DFT results

| Formula | Case | Functional | Remark | ⁶⁷Zn quadrupolar coupling constant C_Q [MHz] | Electric-field-gradient (EFG) asymmetry η |
|---|---|---|---|---|---|
| low-density amorphous InGaZnO4 (4.75 g/cm³) | Zn atom (bonded to 4 O; to 5 O without the defect; 2.59 Å from the defect) at an O vacancy holding one H (charge -1; as H on metal; the missing O was bonded to 2 In, 1 Ga and 1 Zn; nearest metals Ga at 1.7 Å, Zn at 2.6 Å, In at 2.6 Å, In at 3.0 Å and Zn at 3.4 Å) | DFT-r2SCAN | such values missed their lab check; a learned potential made the glass; it may ionize in a larger cell; metals trap two of the electrons, and in HSE06 such forms are almost never as stable as charge +1; includes a lasting rearrangement of the glass; the sign means little, as η is near 1 | -40.6 | 0.95 |